{"formula": "hydroxyl-covered monoclinic HfO₂(1̄11) with OH densities of 2.3 nm⁻² (terminal) and 2.3 nm⁻² (bridging)", "case": "C atom (in C8H13HfO; bonded to 3 C and Hf) of the adsorbed product of the step O-H* + Hf(MeCp)2Me(OMe) → O-Hf(MeCp)Me(OMe)* + MeCpH, 0.76 nm⁻² coverage", "xc": "r²SCAN+rVV10", "remark": "the product may have lower forms", "min. C-C bond distance [angstrom]": 1.41, "longest C–C bond [angstrom]": 1.49, "carbon–hafnium bond length [angstrom]": 2.59, "height h above the top non-H atom of the adsorbate-free slab [angstrom]": 2.7}
{"formula": "bare C54-TiSi2(001)", "case": "C atom (in C4F5; bonded to 2 C, and to Ti of the surface) of reacted octafluorocyclobutane (split into F (on Ti), C4F5 (on Ti) and 2 × F (on Si and Ti)), coverage 0.64 per nm²", "xc": "r²SCAN+rVV10", "remark": "the thin slab distorts; the surface is metastable, as it has a lower form; other products may be lower", "min. C-C bond distance [angstrom]": 1.35, "longest C–C bond [angstrom]": 1.53, "adsorbate–substrate bond distance d(C–Ti) [angstrom]": 2.15, "height h above the top non-H atom of the adsorbate-free slab [angstrom]": 2.2}
{"formula": "Si(100)-(2×1), with one H on each dimer atom", "case": "C atom (in C5H3F6O2; bonded to 2 C and O) of reacted hexafluoroacetylacetone (enol) (turned into C5H3F6O2 (with H from the slab, on Si)), coverage 0.85 per nm²", "xc": "r²SCAN+rVV10", "remark": "other products may be lower", "min. C-C bond distance [angstrom]": 1.34, "longest C–C bond [angstrom]": 1.51, "carbon–oxygen bond length [angstrom]": 1.34, "height h above the top non-H atom of the adsorbate-free slab [angstrom]": 3.6}
{"formula": "hydroxylated α-cristobalite SiO₂(101) (single silanols, 4.9 OH/nm²)", "case": "C atom (in C12H16HfN; bonded to 3 C and Hf; one of 2 alike) of the adsorbed product of the step O-Hf(MeCp)2(OMe)* + NH3 → O-Hf(MeCp)2(NH2)* + MeOH (earlier: Hf(MeCp)2Me(OMe) binds at O-H and loses Me as CH4), 0.61 nm⁻² coverage", "xc": "r²SCAN+rVV10", "remark": "the product may have lower forms", "min. C-C bond distance [angstrom]": 1.41, "longest C–C bond [angstrom]": 1.49, "carbon–hafnium bond length [angstrom]": 2.59, "height h above the top non-H atom of the adsorbate-free slab [angstrom]": 3.1}
{"formula": "uncovered (111) face of iridium", "case": "C atom (bonded to 3 C and Pt) of intact adsorbed Pt(MeCp)Me3, 0.98 nm⁻² coverage", "xc": "r²SCAN+rVV10", "min. C-C bond distance [angstrom]": 1.40, "longest C–C bond [angstrom]": 1.49, "carbon–platinum bond length [angstrom]": 2.31, "height h above the top non-H atom of the adsorbate-free slab [angstrom]": 2.9}
{"formula": "bare Mo(110)", "case": "C atom (in C11H13Hf; bonded to 2 C and Hf, and to 2 Mo of the surface) of reacted HfCp2Me2 (split into C11H13Hf (on Mo) and CH3 (on Mo)), coverage 0.89 per nm²", "xc": "r²SCAN+rVV10", "remark": "other products may be lower", "min. C-C bond distance [angstrom]": 1.44, "longest C–C bond [angstrom]": 1.45, "carbon–hafnium bond length [angstrom]": 2.50, "minimum adsorbate–substrate bond length d(C–Mo) [angstrom]": 2.29, "maximum C–Mo bond distance to the substrate [angstrom]": 2.34, "height h above the top non-H atom of the adsorbate-free slab [angstrom]": 2.0}
{"formula": "uncovered (0001) face of ruthenium", "case": "C atom (bonded to 2 C, and to 3 Ru of the surface; one of 2 alike) of intact adsorbed 3-hexyne, 0.99 nm⁻² coverage", "xc": "r²SCAN+rVV10", "min. C-C bond distance [angstrom]": 1.42, "longest C–C bond [angstrom]": 1.52, "minimum adsorbate–substrate bond length d(C–Ru) [angstrom]": 2.17, "maximum C–Ru bond distance to the substrate [angstrom]": 2.25, "height h above the top non-H atom of the adsorbate-free slab [angstrom]": 1.6}
{"formula": "gaseous methoxo(methyl)bis(methylcyclopentadienyl)zirconium (Zr(MeCp)2Me(OMe))", "case": "C atom (bonded to 3 C and Zr; one of 2 alike), one molecule in free space", "xc": "r²SCAN+rVV10", "min. C-C bond distance [angstrom]": 1.41, "longest C–C bond [angstrom]": 1.49, "carbon–zirconium bond length [angstrom]": 2.58}
{"formula": "uncovered (111) face of aluminum", "case": "C atom (bonded to 2 C and O, and to Al of the surface) of intact adsorbed acetylacetone (enol), 0.91 nm⁻² coverage", "xc": "r²SCAN+rVV10", "min. C-C bond distance [angstrom]": 1.48, "longest C–C bond [angstrom]": 1.51, "carbon–oxygen bond length [angstrom]": 1.54, "adsorbate–substrate bond distance d(C–Al) [angstrom]": 2.11, "height h above the top non-H atom of the adsorbate-free slab [angstrom]": 2.3}